DFT results

Crystal	System	Theory	Remark	16-site average of the O K-shell photoabsorption threshold Eth (0.25 Mb crossing, 1 eV smearing, calibrated to the experimental ZnO peak position) [eV]	Lowest O K-edge XAS onset energy among 16 sites (at a cross section of 0.25 Mb, broadened by 1 eV, aligned to the experimental ZnO peak) [eV]	O K-edge XANES onset energy (maximum across 16 sites, 0.25 Mb cross-section criterion, 1 eV broadening, energy scale aligned with the measured ZnO peak) [eV]	1σ width of the distribution of O K-edge absorption onset energies over 16 sites [eV]	Mean O K-edge leading-edge position at 0.25 Mb for the 3 sites with 2 Ga and 1 Zn in the first coordination shell (1 eV broadening, calibrated to the experimental ZnO peak position) [eV]	⟨E_onset⟩ of the O K edge (mean of 5 sites coordinated to 1 In + 1 Ga + 1 Zn, σ_abs = 0.25 Mb, broadening 1 eV, aligned to exp. ZnO peak) [eV]
low-density a-InGaZnO₄ (ρ = 5.53 g/cm³)	O atom (of those within 4 Å) whose 1s level changes most at an O vacancy (charge 0)	LAK with a full core hole on r2SCAN geometries	such values missed their lab check; a learned potential made the glass; some sites may ionize in a larger cell; some sites include a lasting rearrangement of the glass	531.80	531.03	532.36	0.44	532.22	531.66